Simulation summary

We ran PBE0 on the (Lu_Hf–N_O) defect complex in monoclinic hafnium oxide (remark: the host may rearrange around Lu_Hf–N_O(+1)) and found that its binding energy of the complex ((Lu_Hf-N_O)^• formed from Lu_Hf′ + N_O^••, positive = bound) is 0.61 eV.